Within HISS, H interstitial in amorphous In-Zn-O (In:Zn = 1:3) (mean value over the sites) (remark: a learned potential made the glass; not checked against measurements; leaves out levels buried in the valence band, so may be too shallow; some of its traps are shallow in r2SCAN, and may ionise in a larger cell) is found to have a filled Kohn-Sham defect level relative to the conduction band minimum (charge -1, as a hydroxyl beside two trapped electrons) of -0.78 eV. oxygen vacancy in amorphous mixed In–Ga oxide, metal ratio In:Ga = 2:1 (mean of 10 O sites, each with 2 In + 1 Ga nearest neighbours) was studied in DFT-HSE06 (remark: a learned potential made the glass; probably too shallow; leaves out levels buried in the valence band; some of its traps are shallow in r2SCAN, and may ionise in a larger cell), where its occupied Kohn-Sham defect level with respect to the conduction band edge, charge 0 equals -0.96 eV. H interstitial in 5:1:3 (In:Ga:Zn) amorphous In-Ga-Zn oxide (mean value over the sites) was studied in DFT-HSE06 (remark: a learned potential made the glass; not checked against measurements; leaves out levels buried in the valence band, so may be too shallow; some of its traps are shallow in r2SCAN, and may ionise in a larger cell), where its filled Kohn-Sham defect level relative to the conduction band minimum (charge -1, as a hydroxyl beside two trapped electrons) equals -0.53 eV. Within DFT-r2SCAN, an H-occupied O vacancy in amorphous In-Ga oxide with In:Ga = 1:2 (mean value over the sites) (remark: a learned potential made the glass; not checked against measurements; leaves out levels buried in the valence band, so may be too shallow; some of its traps are shallow in r2SCAN, and may ionise in a larger cell) is found to have an occupied Kohn-Sham defect level with respect to the conduction band edge, charge -1 of -0.55 eV. substitutional hydrogen on an oxygen site, H_O, in amorphous indium gallium zinc oxide (In:Ga:Zn = 10:1:1) (average of 5 sites, each coordinated by 4 In) was studied in DFT-HSE06 (remark: a learned potential made the glass; not checked against measurements; leaves out levels buried in the valence band; some of its traps are shallow in r2SCAN, and may ionise in a larger cell), where its occupied Kohn-Sham defect level with respect to the conduction band edge, charge -1 equals -0.42 eV. Within DFT-HSE06, an H-occupied O vacancy in amorphous In-Ga oxide with In:Ga = 1:1 (average of 3 sites, each surrounded by 2 In + 1 Ga) (remark: a learned potential made the glass; not checked against measurements; leaves out levels buried in the valence band; some of its traps are shallow in r2SCAN, and may ionise in a larger cell) is found to have an occupied Kohn-Sham defect level with respect to the conduction band edge, charge -1 of -0.83 eV. low-density a-InGaZnO4 (5.24 g/cm³) with interstitial H (mean value over the sites) was studied in HISS (remark: a learned potential made the glass; not checked against measurements; leaves out levels buried in the valence band, so may be too shallow; some of its traps are shallow in r2SCAN, and may ionise in a larger cell), where its filled Kohn-Sham defect level relative to the conduction band minimum (charge -1, as a hydroxyl beside two trapped electrons) equals -1.67 eV. Within DD-PBE0, H interstitial in 3:1:1 (In:Ga:Zn) amorphous In-Ga-Zn oxide (mean value over the sites) (remark: a learned potential made the glass; not checked against measurements; leaves out levels buried in the valence band, so may be too shallow; some of its traps are shallow in r2SCAN, and may ionise in a larger cell) is found to have a filled Kohn-Sham defect level relative to the conduction band minimum (charge -1, as a hydroxyl beside two trapped electrons) of -1.42 eV. H interstitial in amorphous Ga-Zn-O (Ga:Zn = 5:1) (mean value over the sites) was studied in HISS (remark: a learned potential made the glass; not checked against measurements; leaves out levels buried in the valence band, so may be too shallow; some of its traps are shallow in r2SCAN, and may ionise in a larger cell), where its filled Kohn-Sham defect level relative to the conduction band minimum (charge -1, as a hydroxyl beside two trapped electrons) equals -2.66 eV. missing oxygen atom in the amorphous Ga2O3 network (mean value over the sites) was studied in DFT-HSE06 (remark: a learned potential made the glass; probably too shallow; leaves out levels buried in the valence band, so may be too shallow), where its occupied Kohn-Sham defect level with respect to the conduction band edge, charge 0 equals -2.47 eV. Within DFT-HSE06, substitutional hydrogen on an oxygen site (H_O) in amorphous In2O3 (mean value over the sites) (remark: a learned potential made the glass; not checked against measurements; only 7 of 21 sites gave a value; leaves out levels buried in the valence band, so may be too shallow; some of its traps are shallow in r2SCAN, and may ionise in a larger cell) is found to have an occupied Kohn-Sham defect level with respect to the conduction band edge, charge -1 of -0.35 eV. substitutional hydrogen on an oxygen site, H_O, in amorphous indium gallium zinc oxide (In:Ga:Zn = 2:3:1) (mean value over the sites) was studied in DD-PBE0 (remark: a learned potential made the glass; not checked against measurements; leaves out levels buried in the valence band, so may be too shallow; some of its traps are shallow in r2SCAN, and may ionise in a larger cell), where its occupied Kohn-Sham defect level with respect to the conduction band edge, charge -1 equals -1.99 eV. Within HISS, H interstitial in amorphous Ga-Zn-O (Ga:Zn = 1:1) (mean value over the sites) (remark: a learned potential made the glass; not checked against measurements; leaves out levels buried in the valence band, so may be too shallow; some of its traps are shallow in r2SCAN, and may ionise in a larger cell) is found to have a filled Kohn-Sham defect level relative to the conduction band minimum (charge -1, as a hydroxyl beside two trapped electrons) of -2.26 eV. oxygen vacancy in amorphous mixed Ga–Zn oxide, metal ratio Ga:Zn = 2:1 (mean of 4 O sites, each with 2 Ga + 2 Zn nearest neighbours) was studied in DFT-HSE06 (remark: a learned potential made the glass; probably too shallow; leaves out levels buried in the valence band), where its occupied Kohn-Sham defect level with respect to the conduction band edge, charge 0 equals -2.28 eV. Within HISS, interstitial H in amorphous In-Ga-Zn oxide (In:Ga:Zn = 2:2:1) (mean over sites) (remark: a learned potential made the glass; not checked against measurements; leaves out levels buried in the valence band, so may be too shallow; some of its traps are shallow in r2SCAN, and may ionise in a larger cell) is found to have a filled Kohn-Sham defect level relative to the conduction band minimum (charge -1, as a hydroxyl beside two trapped electrons) of -1.48 eV. H interstitial in amorphous In-Zn-O (In:Zn = 1:1) (mean value over the sites) was studied in HISS (remark: a learned potential made the glass; not checked against measurements; leaves out levels buried in the valence band, so may be too shallow; some of its traps are shallow in r2SCAN, and may ionise in a larger cell), where its filled Kohn-Sham defect level relative to the conduction band minimum (charge -1, as a hydroxyl beside two trapped electrons) equals -0.99 eV. an H-occupied O vacancy in amorphous In-Zn oxide with In:Zn = 1:5 (mean value over the sites) was studied in HSE06 (relaxed in HSE06) (remark: a learned potential made the glass; not checked against measurements; leaves out levels buried in the valence band, so may be too shallow; some of its traps are shallow in r2SCAN, and may ionise in a larger cell), where its occupied Kohn-Sham defect level with respect to the conduction band edge, charge -1 equals -0.48 eV. oxygen vacancy in amorphous In–Ga–Zn–O (In:Ga:Zn = 1:1:4) (averaged over 4 O sites, each coordinated by 1 In, 1 Ga and 1 Zn) was studied in DFT-HSE06 (remark: a learned potential made the glass; probably too shallow; leaves out levels buried in the valence band; some of its traps are shallow in r2SCAN, and may ionise in a larger cell), where its occupied Kohn-Sham defect level with respect to the conduction band edge, charge 0 equals -1.12 eV. Within DD-PBE0, an O vacancy holding one H in amorphous In-Ga-Zn oxide (In:Ga:Zn = 3:2:1) (mean over sites) (remark: a learned potential made the glass; not checked against measurements; leaves out levels buried in the valence band, so may be too shallow; some of its traps are shallow in r2SCAN, and may ionise in a larger cell) is found to have an occupied Kohn-Sham defect level with respect to the conduction band edge, charge -1 of -1.52 eV. oxygen vacancy in amorphous In–Ga–Zn–O (In:Ga:Zn = 2:1:2) (mean of 3 O sites, each with 2 In + 2 Zn nearest neighbours) was studied in DFT-HSE06 (remark: a learned potential made the glass; probably too shallow; leaves out levels buried in the valence band; some of its traps are shallow in r2SCAN, and may ionise in a larger cell), where its occupied Kohn-Sham defect level with respect to the conduction band edge, charge 0 equals -0.86 eV. Within DFT-HSE06, substitutional hydrogen on an oxygen site, H_O, in amorphous indium gallium zinc oxide (In:Ga:Zn = 4:1:1) (average of 3 sites, each surrounded by 3 In + 1 Zn) (remark: a learned potential made the glass; not checked against measurements; leaves out levels buried in the valence band; some of its traps are shallow in r2SCAN, and may ionise in a larger cell) is found to have an occupied Kohn-Sham defect level with respect to the conduction band edge, charge -1 of -0.41 eV. an O vacancy in amorphous In-Ga-Zn oxide (In:Ga:Zn = 1:3:6) (mean over sites) was studied in DFT-r2SCAN (remark: a learned potential made the glass; probably too shallow; leaves out levels buried in the valence band, so may be too shallow; some of its traps are shallow in r2SCAN, and may ionise in a larger cell), where its occupied Kohn-Sham defect level with respect to the conduction band edge, charge 0 equals -0.99 eV. H interstitial in 3:1:2 (In:Ga:Zn) amorphous In-Ga-Zn oxide (mean value over the sites) was studied in HSE06 (relaxed in HSE06) (remark: a learned potential made the glass; not checked against measurements; leaves out levels buried in the valence band, so may be too shallow; some of its traps are shallow in r2SCAN, and may ionise in a larger cell), where its filled Kohn-Sham defect level relative to the conduction band minimum (charge -1, as a hydroxyl beside two trapped electrons) equals -0.74 eV. interstitial H in amorphous In-Zn oxide (In:Zn = 1:2) (mean over sites) was studied in DFT-r2SCAN (remark: a learned potential made the glass; not checked against measurements; leaves out levels buried in the valence band, so may be too shallow; some of its traps are shallow in r2SCAN, and may ionise in a larger cell), where its filled Kohn-Sham defect level relative to the conduction band minimum (charge -1, as a hydroxyl beside two trapped electrons) equals -0.01 eV.